Simulation summary

Pm-3m SrTiO3(100) on P-4m2 Ga2AsP(001) [zincblende (100)], fit 3 by r2SCAN+rVV10 with HSE06 band edges -> valence offset (film less substrate) -2.42 eV, conduction offset (film less substrate) -0.845 eV
hexagonal MoS$_{2}$(0001) deposited on hexagonal MoTe$_{2}$(0001), fit 2 by r2SCAN+rVV10 -> work of separation 0.319 J/m², shortest distance across 3.59 Å, interface dipole 0.119 eV